Simulation summary

[optB88-vdW] Zr3AlC2 MAX phase, Hf dopant on a Zr site (Hf(Zr)) (3-fold site), 1 in 24: electronic density of states near the Fermi level (within about 0.4 eV) = 0.306 states/eV per atom
[DFT-HSE06] Nb3WSi2C6 (P3m1), Mo dopant on a Nb site (Mo(Nb)) (site 1 of 3), 1 in 9 (remark: doubtful: the average over energy may be far from the value at the Fermi level itself, and can even change the other way): electronic density of states near the Fermi level (within about 0.4 eV) = 0.324 states/eV per atom
[rev-vdW-DF2] lutetium gallium oxide Lu5Ga3O (Fmmm), neutral Lu vacancy (V(Lu)) (4-fold site), 36-atom cell: electronic density of states near the Fermi level (within about 0.4 eV) = 0.568 states/eV per atom
[optPBE-vdW] intermetallic ScAg2Zn (P4mm), neutral Sc-on-Zn antisite defect (Sc(Zn)), 32-atom cell: electronic density of states near the Fermi level (within about 0.4 eV) = 0.681 states/eV per atom
[DFT-PBEsol] intermetallic Ta2AgAl3 (P6_3/mmc): electronic density of states near the Fermi level (within about 0.4 eV) = 0.300 states/eV per atom
[DFT-PBEsol] zinc tungsten nitride ZnW8N9 (Cc), middle pair (remark: doubtful: the average over energy may be far from the value at the Fermi level itself, and can even change the other way): electronic density of states near the Fermi level (within about 0.4 eV) = 0.390 states/eV per atom
[DFT-HSE06] copper phosphide Cu7P (Fm-3m), neutral H interstitial defect (H(i)), 32-atom cell: electronic density of states near the Fermi level (within about 0.4 eV) = 0.211 states/eV per atom
[rev-vdW-DF2] intermetallic Au4AgCu2Sn5 (P3m1), neutral Au vacancy (V(Au)) (site 4 of 4), 36-atom cell: electronic density of states near the Fermi level (within about 0.4 eV) = 0.392 states/eV per atom
[v2-sregTM] Be17Zr2 (R-3m), neutral Be vacancy (12-fold site), 38-atom cell: electronic density of states near the Fermi level (within about 0.4 eV) = 0.193 states/eV per atom
[SOGGA] intermetallic FeRh2Pt (P4/mmm), neutral Pt vacancy (V(Pt)), 32-atom cell: electronic density of states near the Fermi level (within about 0.4 eV) = 1.087 states/eV per atom, spin polarisation near the Fermi level = 6.51 %, M_tot per cell = 31.62 μB, maximum atom-resolved spin moment = 3.122 μB
[DFT (LDA)] HfFe5B2 (Immm): electronic density of states near the Fermi level (within about 0.4 eV) = 0.808 states/eV per atom, spin polarisation near the Fermi level = -22.45 %, maximum atom-resolved spin moment = 1.884 μB
[TM] tungsten titanium carbide WTi3C4 (I4/mmm), vanadium dopant on a W site, 1 in 4: electronic density of states near the Fermi level (within about 0.4 eV) = 0.303 states/eV per atom
[DFT-r2SCAN] intermetallic W7Mo5 (Cmmm), neutral W-on-Mo antisite defect (W(Mo)) (site 2 of 3), 24-atom cell: electronic density of states near the Fermi level (within about 0.4 eV) = 0.504 states/eV per atom
[DFT-HSE06] Y4AsSe3 (Pm-3m): electronic density of states near the Fermi level (within about 0.4 eV) = 0.401 states/eV per atom
[DFT-r2SCAN] intermetallic Zr3TiAu4In8 (I4/mmm): electronic density of states near the Fermi level (within about 0.4 eV) = 0.433 states/eV per atom, enthalpy of mixing ΔH_mix from the P4/mmm end members TiAuIn2 and ZrAuIn2 = 4.117 meV per atom
[HISS] intermetallic Mg3In (P6_3/mmc), neutral Mg-on-In antisite defect (Mg(In)), 24-atom cell: electronic density of states near the Fermi level (within about 0.4 eV) = 0.363 states/eV per atom
[r2SCAN+rVV10] intermetallic Co5Pt2Pd (I4/mmm): electronic density of states near the Fermi level (within about 0.4 eV) = 0.821 states/eV per atom, spin polarisation near the Fermi level = -70.31 %, maximum atom-resolved spin moment = 2.171 μB
[DFT-r2SCAN] yttrium aluminum nitride Y6Al2N (Fm-3m), neutral H interstitial defect (H(i)), 36-atom cell: electronic density of states near the Fermi level (within about 0.4 eV) = 0.764 states/eV per atom
[OFR2] HfSnSe2Te2 (P-3m1): electronic density of states near the Fermi level (within about 0.4 eV) = 0.165 states/eV per atom
[optB86b-vdW] Nb8As3P5 (Pmm2): electronic density of states near the Fermi level (within about 0.4 eV) = 0.296 states/eV per atom
[DFT-r2SCAN] tantalum niobium aluminum boride TaNb2AlB8 (P6/mmm), C dopant on a B site (C(B)) (site 2 of 2), 1 in 32: electronic density of states near the Fermi level (within about 0.4 eV) = 0.252 states/eV per atom
[DFT-HSE06] Co2Te2ClBr (Pmm2) (remark: doubtful): electronic density of states near the Fermi level (within about 0.4 eV) = 0.222 states/eV per atom
[DFT-PBEsol] intermetallic TiIr2In (P4/mmm), neutral Ti-on-Ir antisite defect (Ti(Ir)), 32-atom cell: electronic density of states near the Fermi level (within about 0.4 eV) = 0.553 states/eV per atom
[MS0] titanium gallium nitride Ti7GaN2 (Fm-3m) (remark: doubtful: the average over energy may be far from the value at the Fermi level itself, and can even change the other way): electronic density of states near the Fermi level (within about 0.4 eV) = 0.823 states/eV per atom